GGA-PBEsol gives the (11$\bar{2}$0) surface plane of hexagonal CoRh in P$\bar{6}$m2, no. 187 (9.2 Å thick) a nearest-neighbor distance averaged over all atoms of 2.468 Å, a vertical distance between the film's topmost and bottommost nuclei of 7.866 Å and a minimum distance between any two atoms of 2.384 Å.